At the r2SCAN+rVV10 level, ZnSnBiAs (space group R3m) shows a bulk modulus K of 50 GPa.